{"compound": "the reaction HCN* → CH* + N* on Si-terminated C54-TiSi2(111)", "method": "harmonic transition-state theory on RPBE//rev-vdW-DF2", "log10 of the forward rate constant in s⁻¹ (200 °C)": 2.4, "log10 of the forward rate constant in s⁻¹ (300 °C)": 4.4, "log10 of the forward rate constant in s⁻¹ (400 °C)": 5.7, "log10 of the backward rate constant in s⁻¹ (300 °C, per site at unit coverages)": -3.4, "log10 of the reaction probability per collision from the gas (300 °C)": -6.8}